1. KNiRhBr6 (space group P312, trigonal): r2SCAN+U+rVV10 absolute value of eQV_zz/h at the nickel nucleus 1.91 MHz, position of the highest-frequency peak in the nickel NQR spectrum 0.953 MHz, electric field gradient Vzz at Rh 1.13 ×10²¹ V/m², ηQ(Rh) 0.00, electric field gradient Vzz at Br 33.0 ×10²¹ V/m², ηQ(Br) 0.92
2. ZrCuIn2 (space group P4/mmm, tetragonal): DFT-r2SCAN absolute value of eQV_zz/h at the copper nucleus 12.8 MHz, position of the highest-frequency peak in the copper NQR spectrum 6.42 MHz, electric field gradient Vzz at In 15.0 ×10²¹ V/m², ηQ(In) 0.31, absolute value of eQV_zz/h at the indium nucleus 280 MHz, position of the highest-frequency peak in the indium NQR spectrum 46.2 MHz
3. Sr2Pd6SnB (space group R-3m): DFT-r2SCAN absolute value of eQV_zz/h at the boron nucleus 0.084 MHz, position of the highest-frequency peak in the boron NQR spectrum 0.042 MHz
4. Zr6RuPd (space group I4/mmm): DFT-r2SCAN absolute value of eQV_zz/h at the palladium nucleus 43.5 MHz, position of the highest-frequency peak in the palladium NQR spectrum 13.0 MHz
5. ZnTi(BO3)2 (space group P2_1/c, monoclinic): DFT-r2SCAN absolute value of eQV_zz/h at the titanium nucleus 16.9 MHz, position of the highest-frequency peak in the titanium NQR spectrum 3.25 MHz, electric field gradient Vzz at B 2.85 ×10²¹ V/m², ηQ(B) 0.12, absolute value of eQV_zz/h at the boron nucleus 2.79 MHz, position of the highest-frequency peak in the boron NQR spectrum 1.40 MHz
6. KNa2AuS2 (space group Pnnm, orthorhombic): r2SCAN+rVV10 absolute value of eQV_zz/h at the sodium nucleus 1.73 MHz, position of the highest-frequency peak in the sodium NQR spectrum 0.907 MHz, electric field gradient Vzz at S 9.78 ×10²¹ V/m², ηQ(S) 0.11, absolute value of eQV_zz/h at the sulfur nucleus 16.4 MHz, position of the highest-frequency peak in the sulfur NQR spectrum 8.23 MHz
7. Pd2BiSb (space group P-6m2): DFT-r2SCAN absolute value of eQV_zz/h at the bismuth nucleus 134 MHz, position of the highest-frequency peak in the bismuth NQR spectrum 22.3 MHz, electric field gradient Vzz at Sb 2.43 ×10²¹ V/m², ηQ(Sb) 0.00, absolute value of eQV_zz/h at the antimony nucleus 32.0 MHz, position of the highest-frequency peak in the antimony NQR spectrum 9.59 MHz
8. BaMgNiF6 (space group P-31c, trigonal): r2SCAN+U absolute value of eQV_zz/h at the magnesium nucleus 0.770 MHz, position of the highest-frequency peak in the magnesium NQR spectrum 0.231 MHz, electric field gradient Vzz at Ni 0.54 ×10²¹ V/m², ηQ(Ni) 0.00, absolute value of eQV_zz/h at the nickel nucleus 2.12 MHz, position of the highest-frequency peak in the nickel NQR spectrum 1.06 MHz
9. ZrZnGe (space group P4/nmm): DFT-r2SCAN absolute value of eQV_zz/h at the zinc nucleus 6.19 MHz, position of the highest-frequency peak in the zinc NQR spectrum 1.86 MHz, electric field gradient Vzz at Ge 7.84 ×10²¹ V/m², ηQ(Ge) 0.00, absolute value of eQV_zz/h at the germanium nucleus 37.2 MHz, position of the highest-frequency peak in the germanium NQR spectrum 6.19 MHz
10. Ta4Nb2Mo (space group P-1, triclinic): DFT-r2SCAN absolute value of eQV_zz/h at the molybdenum nucleus 0.779 MHz, position of the highest-frequency peak in the molybdenum NQR spectrum 0.227 MHz
11. CaCuAs2 (space group Pnma, orthorhombic): DFT-r2SCAN absolute value of eQV_zz/h at the copper nucleus 7.91 MHz, position of the highest-frequency peak in the copper NQR spectrum 3.96 MHz
12. BaSc2S4 (space group Cmcm): DFT-r2SCAN absolute value of eQV_zz/h at the scandium nucleus 16.5 MHz, position of the highest-frequency peak in the scandium NQR spectrum 3.47 MHz
13. CoO2 (space group Pbcn): r2SCAN+U absolute value of eQV_zz/h at the oxygen nucleus 1.81 MHz, position of the highest-frequency peak in the oxygen NQR spectrum 0.500 MHz
14. Ti2Co5AlB2 (space group P4/mbm, tetragonal): DFT-r2SCAN absolute value of eQV_zz/h at the aluminum nucleus 1.88 MHz, position of the highest-frequency peak in the aluminum NQR spectrum 0.564 MHz, electric field gradient Vzz at B -0.25 ×10²¹ V/m², ηQ(B) 0.65, absolute value of eQV_zz/h at the boron nucleus 0.245 MHz, position of the highest-frequency peak in the boron NQR spectrum 0.131 MHz
15. NiB (space group I4_1/amd, tetragonal): DFT-r2SCAN absolute value of eQV_zz/h at the boron nucleus 0.641 MHz, position of the highest-frequency peak in the boron NQR spectrum 0.332 MHz
16. BN (space group P6_3/mmc, hexagonal): r2SCAN+rVV10 absolute value of eQV_zz/h at the nitrogen nucleus 0.095 MHz, position of the highest-frequency peak in the nitrogen NQR spectrum 0.072 MHz
17. CaIn2S4 (space group Cmcm, orthorhombic): DFT-r2SCAN absolute value of eQV_zz/h at the indium nucleus 225 MHz, position of the highest-frequency peak in the indium NQR spectrum 37.4 MHz
18. ZrCoPt2 (space group P4/mmm): DFT-r2SCAN absolute value of eQV_zz/h at the cobalt nucleus 39.1 MHz, position of the highest-frequency peak in the cobalt NQR spectrum 8.37 MHz
19. RbLaIn2Cl6 (space group R3, rhombohedral): r2SCAN+rVV10 absolute value of eQV_zz/h at the lanthanum nucleus 20.5 MHz, position of the highest-frequency peak in the lanthanum NQR spectrum 4.39 MHz
20. KCuCoCl5 (space group C2/c): r2SCAN+U+rVV10 absolute value of eQV_zz/h at the copper nucleus 74.5 MHz, position of the highest-frequency peak in the copper NQR spectrum 37.3 MHz, electric field gradient Vzz at Co -2.23 ×10²¹ V/m², ηQ(Co) 0.82, absolute value of eQV_zz/h at the cobalt nucleus 22.7 MHz, position of the highest-frequency peak in the cobalt NQR spectrum 4.50 MHz
21. TbAg3(CN)6·3H2O (space group P6_3/mcm, hexagonal): r2SCAN+rVV10 absolute value of eQV_zz/h at the oxygen nucleus 9.55 MHz, position of the highest-frequency peak in the oxygen NQR spectrum 2.67 MHz, electric field gradient Vzz at N -7.16 ×10²¹ V/m², ηQ(N) 0.06, absolute value of eQV_zz/h at the nitrogen nucleus 3.54 MHz, position of the highest-frequency peak in the nitrogen NQR spectrum 2.71 MHz
22. HfMn4B2 (space group Cmmm, orthorhombic): DFT-r2SCAN absolute value of eQV_zz/h at the boron nucleus 0.302 MHz, position of the highest-frequency peak in the boron NQR spectrum 0.152 MHz
23. ZrTaAlC (space group P-6m2): DFT-r2SCAN absolute value of eQV_zz/h at the tantalum nucleus 528 MHz, position of the highest-frequency peak in the tantalum NQR spectrum 113 MHz, electric field gradient Vzz at C 0.12 ×10²¹ V/m², ηQ(C) 0.00
24. LaTiIr2Al (space group I-4m2): DFT-r2SCAN absolute value of eQV_zz/h at the titanium nucleus 10.3 MHz, position of the highest-frequency peak in the titanium NQR spectrum 2.22 MHz, electric field gradient Vzz at Al 0.21 ×10²¹ V/m², ηQ(Al) 0.00, absolute value of eQV_zz/h at the aluminum nucleus 0.759 MHz, position of the highest-frequency peak in the aluminum NQR spectrum 0.228 MHz